Simulation summary

Q: What does r2SCAN+rVV10//rev-vdW-DF2 give for AlH₂(N(CH₃)₂)* → AlH(N(CH₃)₂)* + H* on Al/Ni-terminated NiAl(110) (remark: the same calculation in rev-vdW-DF2 missed its lab check)?
A: The activation barrier relative to the adsorbed reactant is 0.14 eV and the saddle-point energy with respect to the gaseous reactant is -2.64 eV.

Task: estimate the r2SCAN+rVV10//rev-vdW-DF2 result for CH₃CNC* dissociation to CH₂CNC* + H* at the (111) surface of rhodium (remark: the same calculation in rev-vdW-DF2 missed its lab check; the slab's lower magnetic state isn't used).
Answer: activation barrier relative to the adsorbed reactant 0.48 eV

Q: What does r2SCAN+rVV10//rev-vdW-DF2 give for the decomposition of adsorbed Ru(acac)3 to adsorbed Ru(acac)2 and adsorbed acetylacetonate on the ruthenium (0001) surface precovered with 5.0 hydrogen atoms per square nanometer (1.59 nm² cell, acac: acetylacetonate) (remark: the same calculation in rev-vdW-DF2 missed its lab check on clean surfaces' barriers; the search may have missed a lower arrangement of the layer; DFT didn't follow the whole path)?
A: The activation barrier relative to the adsorbed reactant is 0.32 eV.

Q: What does rev-vdW-DF2 give for the reaction Mo(N(CH3)2)4* → Mo(N(CH3)2)3* + N(CH3)2* on Mo(110) precovered with 4.6 H per nm² (periodic surface cell of 1.75 square nanometres) (remark: this method missed its lab check on clean surfaces' barriers; the top lies below the separated reactants or products)?
A: The activation barrier relative to the adsorbed reactant is -0.01 eV, the saddle-point energy with respect to the gaseous reactant is -3.82 eV and the transition-state energy relative to that on the clean surface, both referenced to the gas phase is 0.13 eV.

Q: What does r2SCAN+rVV10//rev-vdW-DF2 give for the reaction Si(CH3)(N(C(CH3)(NCH3))(CH3))* → Me-amd* + SiCH3* on Ni(111) (Me-amd: N,N'-dimethylacetamidinate) (remark: the same calculation in rev-vdW-DF2 missed its lab check)?
A: The activation barrier relative to the adsorbed reactant is 0.28 eV.

Task: estimate the optB88-vdW//rev-vdW-DF2 result for CH₃CHC(ads) → CH₂CHC(ads) + H(ads) on Al-terminated Al₃Ta(110) (remark: the same calculation in rev-vdW-DF2 missed its lab check).
Answer: activation barrier relative to the adsorbed reactant 1.30 eV

Q: What does rev-vdW-DF2 give for the dissociation of cyclo[CCCHCHCHCH]* into cyclo[CCCCHCHCH]* and H* on the Si-terminated (112) surface of tetragonal WSi₂ (remark: this method missed its lab check; a much lower path may exist)?
A: The activation barrier relative to the adsorbed reactant is 1.38 eV.

Task: estimate the RPBE//rev-vdW-DF2 result for the reaction NH2* → NH* + H* on Ni/Si-terminated NiSi(010) (axes b < a < c).
Answer: activation barrier relative to the adsorbed reactant 1.14 eV

Task: estimate the rev-vdW-DF2 result for I loss from SiI₂* to give SiI* and I* on the Si-terminated (111) facet of C54-type TiSi₂ already carrying 17.6 Si adatoms per nm² (periodic surface cell of 1.36 square nanometres) (remark: this method missed its lab check on clean surfaces' barriers; the surface itself rearranges; the layer rearranges into a lower form than its reference; the layer has a lower arrangement that the search missed; the search may have missed a lower arrangement of the layer).
Answer: activation barrier relative to the adsorbed reactant 0.50 eV and reverse barrier height, Eb,rev, from products at infinite separation on the surface 1.01 eV

Q: What does optB88-vdW//rev-vdW-DF2 give for the reaction CH2NH2* → CH2* + NH2* on Si-terminated HfSi(210) (axes b < c < a) (remark: the same calculation in rev-vdW-DF2 missed its lab check)?
A: The activation barrier relative to the adsorbed reactant is 0.91 eV.

Q: What does rev-vdW-DF2 give for the dissociation step *CH₂CCH → *CH₂C + *CH on the (111) facet of Ir (remark: this method missed its lab check)?
A: The activation barrier relative to the adsorbed reactant is 0.81 eV.

Task: estimate the rev-vdW-DF2 result for loss of one Br atom from adsorbed SiBrI₃ to the surface, forming SiI₃* and Br*, on Si-terminated MoSi₂(112) in the tetragonal phase (remark: this method missed its lab check).
Answer: activation barrier relative to the adsorbed reactant 0.21 eV and saddle-point energy with respect to the gaseous reactant -0.63 eV

Q: What does optB88-vdW//rev-vdW-DF2 give for CH₃CHCHC(ads) → CH₂CHCHC(ads) + H(ads) on Al-terminated RuAl(100) (remark: the same calculation in rev-vdW-DF2 missed its lab check; the barrier may be too low, as DFT didn't follow the whole path)?
A: The activation barrier relative to the adsorbed reactant is 1.26 eV.

Task: estimate the RPBE//rev-vdW-DF2 result for the reaction AlH2(Cp)* → AlH(Cp)* + H* on Al-terminated Al3Ti(110).
Answer: activation barrier relative to the adsorbed reactant 0.47 eV and saddle-point energy with respect to the gaseous reactant -0.86 eV

Task: estimate the RPBE//rev-vdW-DF2 result for the reaction Al(CH3CH(CH2)CH3)(hfac)* → Al(CH3CH(CH2)CH3)* + hfac* on Al-terminated θ-CuAl2(001) (hfac: hexafluoroacetylacetonate) (remark: the barrier may be too low, as DFT didn't follow the whole path).
Answer: activation barrier relative to the adsorbed reactant 1.18 eV

Q: What does r2SCAN+rVV10//rev-vdW-DF2 give for the dissociation of SiI₃N(C(CH₃)(NCH(CH₃)₂))(CH(CH₃)₂)* into iPr-amd* and SiI₃* on Si-terminated CoSi₂(111) (iPr-amd: N,N'-diisopropylacetamidinate) (remark: the same calculation in rev-vdW-DF2 missed its lab check; a lower, chelated state may have been missed)?
A: The activation barrier relative to the adsorbed reactant is 2.26 eV.

Task: estimate the r2SCAN+rVV10//rev-vdW-DF2 result for dissociation of adsorbed H₂ into 2 H adatoms on the Si-terminated TaSi₂(101̄2) surface (remark: the same calculation in rev-vdW-DF2 missed its lab check; DFT didn't follow the whole path).
Answer: activation barrier relative to the adsorbed reactant 0.54 eV and saddle-point energy with respect to the gaseous reactant 0.49 eV

Task: estimate the rev-vdW-DF2 result for AlClF(a) → AlCl(a) + F(a) on RhAl(110)-Al/Rh (remark: this method missed its lab check).
Answer: activation barrier relative to the adsorbed reactant 0.84 eV

Task: estimate the RPBE//rev-vdW-DF2 result for the reaction C2H4* → CH2CH* + H* on Al-terminated γ-TiAl(110) (remark: the reactant is unbound in this method, so this means little).
Answer: activation barrier relative to the adsorbed reactant 0.44 eV

Q: What does optB88-vdW//rev-vdW-DF2 give for the formation of MoNBr₂* and H* from Mo(NH)Br₂* on the Mo/N-terminated β-Mo₂N(001) slab (remark: the same calculation in rev-vdW-DF2 missed its lab check; a lower path, on which other bonds change too, may exist)?
A: The activation barrier relative to the adsorbed reactant is 1.22 eV.